Within LDA, monoclinic GaGeSb₃SnTe₈ (Pm) (-2.4% [010] uniaxial strain) is found to have a volume of 28 Å³/atom.
Within r2SCAN, monoclinic Co₃TaTi₂ (Cm) (-0.8% [001] uniaxial strain) is found to have a density of states within about 0.4 eV of the Fermi level of 0.874 states/eV per atom, an energy relative to the unstrained cell of 0.277 meV/atom and a uniaxial stress, positive in tension of -0.731 GPa.
Within PBE, A15 Nb3Sn (Pm-3n) (remark: doubtful: the average over energy may be far from the value at the Fermi level itself, and can even change the other way) is found to have a density of states within about 0.2 eV of the Fermi level of 1.472 states/eV per atom.
Within PBE, monoclinic Cu₃Ni₂ (C2/m) (+2.4% (001) biaxial strain) is found to have a volume of 12 Å³/atom.
Within WC, orthorhombic ordered PbGe₀.₅Si₂.₅ (Cmm2) is found to have a density of states within about 0.2 eV of the Fermi level of 0.070 states/eV per atom.
Within SevenNet-0 (machine-learned potential), TlAlZr2O6 (Amm2) is found to have a shear modulus (Hill average) of 16.02 GPa and a Young's modulus (Hill average) of 43.02 GPa.
LuIn3O6 (R3) was studied in SevenNet-0+D3(BJ) (machine-learned potential), where its bulk modulus equals 156 GPa.
cubic cobalt (Co) (Fm3̄m) (NM calculation) was studied in PBEsol, where its lattice constant a equals 3.401 Å, its density equals 9.948 g/cm³ and its mean distance to the nearest neighbour equals 2.405 Å. As measured, Co (fcc, Fm-3m) has a density of 8.8 g/cm³ (298 K). As measured, Co (β, fcc, Fm-3m) has a = 3.55 Å.
Within MACE-MPA-0+D3(BJ) (machine-learned potential), rhombohedral Bi₂CaO₆Sn (R3̄) (-1.5% (0001) biaxial strain) is found to have a volume of 15 Å³/atom.
Within PBEsol, hexagonal ordered MnSe₀.₅Te₀.₅ (P6̄m2) (-2.4% [0001] uniaxial strain) is found to have a lattice constant a of 3.834 Å, a lattice constant c of 6.067 Å, a density of 6.802 g/cm³, a mean distance to the nearest neighbour of 2.652 Å, a shortest distance from Mn to its first shell of neighbours of 2.619 Å and a longest distance from Mn to its first shell of neighbours of 2.799 Å.
orthorhombic CuO₄Sn₂Zn (Imm2) (external pressure of 3 GPa) was studied in LDA, where its density of states within about 0.2 eV of the Fermi level equals 0.380 states/eV per atom and its largest spin moment on one atom equals 0.000 μB.
MnSiO3 (R-3) was studied in r2SCAN (remark: doubtful), where its mean electron mass equals 5.27 m_e.